Calculated properties

The etch step (*Ge)2(*GeH)GeF + HF(g) + H2O(g) → (*Ge)2GeF2 + *GeH2 + H2O(g) (HF breaking the Ge-Ge dimer bond, with H2O as the proton's relay) on H-terminated Ge(100)-(2×1) (one H per dimer atom) (lateral cell size: 1.28 nm²) was studied in transition-state theory on r²SCAN+rVV10 (remark: this method missed its lab check on barriers), where its log₁₀ of the surface reaction rate constant k (s⁻¹) from the adsorbed state at 25 °C equals -9.7 and its log₁₀ of the surface reaction rate constant k (s⁻¹) from the adsorbed state at 250 °C equals -0.3. Within binary-encounter-Bethe (BEB) theory on Hartree-Fock orbitals with an ωB97M-V threshold, gaseous AlMeBr (name: bromo(methyl)aluminium) (remark: this method missed its lab check) is found to have a maximum total EI cross section of 10.5 Å². A lanthanum-on-beryllium substitution (LaBe) in wurtzite BeO (P6₃mc) (q = +1) was studied in r2SCAN meta-GGA, where its off-center displacement of La equals 0.08 Å. Within HSE06 hybrid DFT, a cadmium-on-tin substitution (CdSn) in tetragonal rutile SnO₂ (total magnetization (μB): 3 for q = +1, 2 for q = 0, metastable minimum for q = 0) (remark: such values missed their lab check) is found to have an emission FWHM at 0 K for electron capture in charge state +1 of 0.47 eV. A magnesium-on-gallium substitution complexed with a manganese-on-gallium substitution (MgGa–MnGa) in GaN (charge -1, spin 2, about Cs symmetry, nucleus: Mg with 4 N at 2.03 to 2.09 Å, part of the defect, 3.13 Å from the atom with the most spin) was studied in r²SCAN on HSE06 geometries (remark: the sign means little, as η is near 1), where its ²⁵Mg nuclear quadrupole coupling constant equals -3.16 MHz. The reaction Ga-N-H* + BCl3 → Ga-N-BCl2* + HCl (next cycle's ligand exchange; following N-H* + GaMe3 → N-GaMe2* + CH4 and then N-GaMe2* + NH3 → N-GaMe(NH2)* + CH4 and then N-GaMe(NH2)* + NH3 → N-Ga(NH2)2* + CH4; the grafted Ga is bonded to one N and one NH2 of the surface) on β-Si3N4(0001) with 6.0 NH2 and 6.0 NH per nm² (1.50 nm² cell) was studied in HSE06-D3(BJ)//r²SCAN+rVV10 (remark: not checked against measurements), where its initial-state adsorption energy ΔE_ads (negative if energetically favourable) equals -2.33 eV, its energy of the separated products relative to the separated reactants equals -0.75 eV, its reaction energy ΔE at the best site sampled, with reactants and products at infinite separation equals -0.96 eV, its pre-desorption reaction energy E_rxn (vs. separated reactants) equals -1.40 eV and its ΔE_des (gaseous product) equals 0.65 eV. Within a mean-field microkinetic model on RPBE//rev-vdW-DF2 (worse than guessing on published processes), thermal ALD of Ni₂Al₃ on Al-terminated Ni₂Al₃(10-11) using Ni(iPr-dad)2 followed by Al(C₂H₅)₃ (doses: 10 Pa for 2 s then 100 Pa for 10 s, with 5 s purges, iPr-dad: 1,4-diisopropyl-1,4-diazabutadiene) (remark: this model missed its lab check; the precursor already loosens a ligand as it lands; the model has no sink for the precursor's carbon, so any that stays limits growth; the cycles deposit an excess of the co-reactant's metal, with solid Al4C3 favoured; the co-reactant alone keeps depositing its own metal; not yet steady) is found to have a net Al atom uptake per ALD cycle at 200 °C of 6.3 atoms/nm², a net Ni atom uptake per ALD cycle at 200 °C of 0.00 atoms/nm², a net Al atom uptake per ALD cycle at 300 °C of 39 atoms/nm² and a net Ni atom uptake per ALD cycle at 300 °C of 0.00 atoms/nm². Zn₂SnO₄ (P₄₁₂₂) doped with 1.5×10^21 cm^-3 Sb on Sn sites (12.5% substitution) (neutral dopants in a periodic supercell, undoped r2SCAN lattice parameters, without SOC) was studied in TASK on r²SCAN geometries (remark: not checked against measurements), where its electron Fermi energy (EF − Ec) with the donors replaced by host atoms and their electrons compensated by jellium equals 1.301 eV. Within DD-PBE0 on HSE06 geometries, Sn on Zr's site in monoclinic ZrO2 (P21/c) (charge -1, spin 1/2, about C1 symmetry, nucleus: O with 2 Zr at 2.01 to 2.12 Å and 1 Sn at 2.07 Å, 2.07 Å from the atom with the most spin) (remark: this charge is never the stable one) is found to have an isotropic hyperfine interaction with the oxygen-17 nucleus of -62.7 MHz, a ¹⁷O anisotropic HFCC A_aniso (A∥ = A_iso + 2A_aniso) of -9.34 MHz, a ¹⁷O nuclear quadrupole coupling e²Qq/h of -2.10 MHz and an atomic spin population (Voronoi partitioning) of 0.062 electrons. an O vacancy near the interface of HfO2 on Ge(001) (0.4 Å into the amorphous HfO2 from interface 1, the upper (001) face of Ge against HfO2, at a site bonded to 2 Ge + 1 Hf) was studied in r2SCAN meta-GGA (remark: one site in one model; one charge is only metastable; a nearby site is lower; a lower state of another sort isn't counted; includes a wider rearrangement of the stack; a lower structure may be missing; a broken-symmetry spin state; the same calculation in HSE06 missed its lab check), where its thermodynamic transition level ε(+2/0) relative to the Ge valence band maximum equals -0.29 eV. A bismuth-on-yttrium substitution (BiY) in YAl₃N₄ (Cm) (ordered alloy) was studied in r²SCAN with HSE06 band edges (remark: spin-orbit coupling matters here, and is left out; a charge may not be stable; the host's gap may be too narrow), where its E(0/−1) - E_VBM equals 3.69 eV and its E_CBM - E(0/−1) equals 0.02 eV. A random distribution of aluminum vacancies in YAl (Cmcm) (defect-to-lattice-site ratio 6.2:100, corresponding to 12% of the aluminum positions) was studied in GGA-PBEsol (remark: even the perfect host changes shape in PBEsol, so it may not keep this structure; many defects may have changed form on relaxing; a cell changed shape, which a film might not allow; not fully relaxed), where its root mean square deviation (RMSD) of atomic positions from the lattice sites equals 0.27 Å and its largest principal strain against the perfect crystal at equal volume, in any cell, uncertain by up to 2 points equals 8.5 %. surfaceward diffusion of O at RhSi(011) with the MnP structure (Si termination) (axes b < a < c, weakest-bound atom of a 5.1 O atoms/nm² adlayer (4 per cell), rest left on the surface, from its most stable site within 2.15 Å below the surface to its most stable surface site) was studied in r²SCAN+rVV10 + harmonic transition-state theory on rescaled rev-vdW-DF2 geometries and vibrations (remark: not checked against measurements; the saddle leads to a state with a displaced host atom), where its log₁₀[k(200 °C)/s⁻¹] equals 4.8, its log₁₀[k(300 °C)/s⁻¹] equals 6.2 and its log₁₀[k(400 °C)/s⁻¹] equals 7.2. Within B2GP-PLYP-D3(BJ)//ωB97X-D3(BJ), the gas-phase dissociation Te(NH2)(OtBu) → Te(OtBu) + NH2 (remark: not checked against measurements) is found to have a bond dissociation energy at 0 K of 2.35 eV. the intermediate state in Ge-O bond cleavage by HF₂⁻(aq) in SiGe represented by the cluster Ge(SiH₃)₃-OH (3 further explicit waters, etchant at 1 mol/L, associative path; at this point: adduct) was studied in ωB97M-V/SMD//B3LYP-D4, where its WBI(Ge–O_leaving) equals 0.16, its charge of the central Ge in Knizia's intrinsic atomic orbital scheme equals 0.36 e, its net atomic charge of the leaving O from IAO population analysis equals -0.80 e and its Wiberg bond index of the newly formed Ge–F bond equals 0.47. Within PBEsol on HSE06 geometries, an O vacancy (charge 0; 0.3 Å into the amorphous Hf0.5Zr0.5O2 from the interface; nearest its centre are Si at 1.4 Å, Zr at 2.0 Å and O at 2.5 Å) in a stack of a-Hf₀.₅Zr₀.₅O₂-coated a-SiO₂ (remark: atoms' shifts narrowly missed their lab check; one small model of the interface) is found to have a defect-induced initial-state ΔEB(O 1s) for one atom at a distance of 3.4 Å from the defect center of 0.03 eV, an initial-state O 1s core-electron binding energy shift (ΔCEBE) induced by the defect on one atom lying 3.5 Å from its centre, the lower in value of 2 classes at that radius of -0.18 eV, a defect-induced O 1s core-level binding energy shift (initial-state approximation, single atom at 3.5 Å from the defect centre, higher-valued of 2 groups there) of -0.03 eV, a defect-induced initial-state ΔEB(Zr 3d) for one atom at a distance of 3.5 Å from the defect center of -0.08 eV and a defect-induced initial-state ΔEB(Si 2p) for one atom at a distance of 3.7 Å from the defect center of -0.23 eV. Within a mean-field microkinetic model on rev-vdW-DF2 (worse than guessing on published processes), thermal ALD of NiSi on Ni/Si-terminated NiSi(010) (axes b < a < c) from Ni(iPr-amd)2, then SiH3CH3 (doses: 10 Pa for 2 s then 100 Pa for 10 s, with 5 s purges, iPr-amd: N,N'-diisopropylacetamidinate) (remark: this model missed its lab check; growth from the precursor alone may be false; the precursor already loosens a ligand as it lands; the model has no sink for the precursor's carbon, so any that stays limits growth; saturation is unsure, as dense layers rebuild the surface; no growth of NiSi, with solid Si3N4 favoured; that may be false, as this functional puts deposition too far uphill) is found to have a net Ni atom uptake per ALD cycle at 300 °C of 0.00 atoms/nm² and a net Si atom uptake per ALD cycle at 300 °C of 0.00 atoms/nm². Within LAK on r²SCAN geometries, an O atom (bonded to 2 Ga and 1 Zn; 3.15 Å from the defect) at interstitial H (charge -1; as a hydroxyl; nearest metals Zn at 2.3 Å, Zn at 2.7 Å, Zn at 2.7 Å, Ga at 2.8 Å and In at 2.8 Å) in non-crystalline In–Ga–Zn oxide with [In]:[Ga]:[Zn] = 1:1:4 (remark: such values missed their lab check; a learned potential made the glass; metals trap two of the electrons, and in HSE06 such forms are almost never as stable as charge +1; includes a lasting rearrangement of the glass) is found to have a ¹⁷O quadrupole coupling constant (C_Q) of 4.09 MHz. Within HSE06 on r²SCAN geometries, an H atom (of a hydroxyl; nearest O at 0.968 and 2.29 Å; its O has In at 2.18 Å (which has 5 O), In at 2.18 Å (6 O)) at interstitial H (charge -1; as a hydroxyl; nearest metals In at 2.5 Å, In at 2.6 Å, In at 2.7 Å, Ga at 2.8 Å and Ga at 3.1 Å) in amorphous In-Ga oxide (In:Ga = 2:1) (remark: such values missed their lab check, which had only other elements; a learned potential made the glass; metals trap two of the electrons, and in HSE06 such forms are almost never as stable as charge +1; includes a lasting rearrangement of the glass) is found to have a ²H quadrupole coupling C_Q (eQV_zz/h) of 0.297 MHz and a η (EFG) of 0.08. Within ωB97X-V, the transition state of the gas-phase reaction Mo(MeCp)(CO)2(NO) + Si(NH2)4 → Mo(NHSi(NH2)3)(CO)2(NO) + MeCpH (singlet path; second reactant: a molecular model of an amino group; surface modeled: silicon nitride; MeCpH: 1-methylcyclopentadiene) (remark: another of the model's groups binds in the highest saddle, which may lie too low) is found to have an interatomic distance R(Mo-C) of the cleaving bond of 2.70 Å, a Mayer bond order of the scissile molybdenum–carbon bond of 0.64, an interatomic distance R(H-N) of the cleaving bond of 1.38 Å, a Mayer bond order of the scissile hydrogen–nitrogen bond of 0.30, an interatomic distance R(Mo-N) of the incipient bond of 2.22 Å and a Mayer bond order (MBO) of the Mo–N bond being formed of 0.46. gaseous Mn(SiH3)(CO)5 (name: pentacarbonyl(silyl)manganese) was studied in r²SCAN-D4//ωB97X-D3(BJ) (remark: not checked against measurements; the double hybrid and the other functionals disagree), where its vertical ionization energy equals 9.16 eV and its adiabatic ionisation energy equals 8.90 eV. Within one-shot HSE06 on r²SCAN+rVV10 orbitals and geometries, a slab model of the orthorhombic Pbcn Hf₀.₅Zr₀.₅O₂ (111) surface (free-standing, 5 cation layers) (Miller indices referred to a 4.9 × 5.7 × 5.2 Å cell, alternating Hf and Zr planes, 1 HF adsorbed per 48 Å² cell on each surface) (remark: not checked against measurements; it may have no barrier to the lower form; only metastable) is found to have an E_surf (mean of both faces, relative to the crystal and free HF at 0 K) of 0.51 J/m^2 and a total energy referenced to the bulk monoclinic (P21/c) crystal and isolated HF molecules at T = 0 K of 236.3 meV per cation. Within LDA on r²SCAN+rVV10 geometries, a slab model of the orthorhombic Pca21 HfO₂ (111) surface (free-standing, 6 cation layers) (P ∥ c, 1 × (OH⁻ at +P, H⁺ at −P), 2 Y_Hf + 1 V_O per 45 Å² cell, dopants in the +P surface cation layer) (remark: the same calculation in r2SCAN+rVV10 missed its lab check; includes a lasting rearrangement of the host) is found to have an E_seg (vs. film center, negative = favorable) of -1.203 eV per Y. An O atom (in C5H7O2; bonded to C, and to Zn of the surface; accepting an H bond from O) of reacted acetylacetone (enol) (split into C5H7O2 (on Zn) and H (on O)) on fluorinated hexagonal (wurtzite) ZnO(10-10) with a surface F density of 11.9 nm⁻² (at a coverage of 0.75/nm²) was studied in r²SCAN on r²SCAN+rVV10 geometries (remark: the surface is metastable, as it has a lower form; other products may be lower), where its net Bader charge of the oxygen atom in the ground state equals -1.25 e, its Bader charge of O with the core hole (hole charge included) equals -0.75 e and its Bader electrons gained by the adsorbate upon core-hole creation (overestimates the charge transfer) equals 0.22.